{"formula": "amorphous Ga-Zn oxide (Ga:Zn = 1:1)", "case": "Zn atom (neighbours O at 1.90, 1.98 and 1.99 Å; nearest metal Zn at 2.91 Å; 1.93 Å from the defect) with the most spin in its sphere at an O vacancy (charge +1; the missing O was bonded to 1 Ga and 2 Zn; nearest metals Ga at 1.6 Å, Zn at 1.9 Å, Zn at 1.9 Å, Zn at 3.4 Å and Zn at 3.5 Å)", "xc": "r2SCAN meta-GGA", "remark": "not checked against measurements; a learned potential made the glass; the isotropic part lacks core polarization; this form is never the stable one in HSE06", "zinc-67 isotropic hyperfine constant [MHz]": 242, "principal ⁶⁷Zn hyperfine coupling constant of smallest magnitude [MHz]": 231, "intermediate-magnitude ⁶⁷Zn A-tensor principal component [MHz]": 236, "principal ⁶⁷Zn HFCC (largest in magnitude) [MHz]": 260}
{"formula": "a-InGaZnO4 at a low density of 5.53 g/cm³", "case": "Zn atom (neighbours O at 1.93, 1.95 and 1.95 Å; nearest metal Ga at 2.70 Å; 2.26 Å from the defect) at an O vacancy (charge +1; the missing O was bonded to 2 Ga and 3 Zn; nearest metals Ga at 1.6 Å, Zn at 2.3 Å, Zn at 2.4 Å, Ga at 2.4 Å and Zn at 2.4 Å)", "xc": "r2SCAN meta-GGA", "remark": "not checked against measurements; a learned potential made the glass; the isotropic part lacks core polarization; this form is never the stable one in HSE06", "zinc-67 isotropic hyperfine constant [MHz]": 1.9, "principal ⁶⁷Zn hyperfine coupling constant of smallest magnitude [MHz]": 1.3, "intermediate-magnitude ⁶⁷Zn A-tensor principal component [MHz]": -2.8, "principal ⁶⁷Zn HFCC (largest in magnitude) [MHz]": 7.2}
{"formula": "amorphous indium gallium zinc oxide with an atomic ratio of In:Ga:Zn = 1:3:6", "case": "Zn atom (neighbours O at 1.95, 1.96, 1.96 and 2.13 Å; nearest metal Ga at 2.88 Å; 3.63 Å from the defect) at an O vacancy (charge +1; the missing O was bonded to 1 In, 2 Ga and 1 Zn; nearest metals Ga at 1.7 Å, Zn at 1.9 Å, In at 2.5 Å, Ga at 2.7 Å and Ga at 3.0 Å)", "xc": "LAK on r²SCAN geometries", "remark": "not checked against measurements; a learned potential made the glass; it may ionize in a larger cell; the isotropic part lacks core polarization; this form is never the stable one in HSE06", "zinc-67 isotropic hyperfine constant [MHz]": 31.2, "principal ⁶⁷Zn hyperfine coupling constant of smallest magnitude [MHz]": 30.3, "intermediate-magnitude ⁶⁷Zn A-tensor principal component [MHz]": 30.7, "principal ⁶⁷Zn HFCC (largest in magnitude) [MHz]": 32.6}
{"formula": "amorphous gallium-zinc oxide (1:5 Ga:Zn)", "case": "Zn atom (neighbours O at 1.93, 1.93 and 1.94 Å; nearest metal Zn at 2.88 Å; 1.83 Å from the defect) at an O vacancy (charge +1; the missing O was bonded to 4 Zn; nearest metals Zn at 1.8 Å, Zn at 2.1 Å, Zn at 2.3 Å, Zn at 2.5 Å and Zn at 3.4 Å)", "xc": "HSE06 on r²SCAN geometries", "remark": "not checked against measurements; a learned potential made the glass; the isotropic part lacks core polarization; this form is never the stable one in HSE06", "zinc-67 isotropic hyperfine constant [MHz]": 96.0, "principal ⁶⁷Zn hyperfine coupling constant of smallest magnitude [MHz]": 88.0, "intermediate-magnitude ⁶⁷Zn A-tensor principal component [MHz]": 91.0, "principal ⁶⁷Zn HFCC (largest in magnitude) [MHz]": 109}